DFT results

With PBEsol, we obtain for Ag2HgSnSe4 in I-42m (remark: without LO-TO splitting) an ω_max(Γ) of 220 cm⁻¹.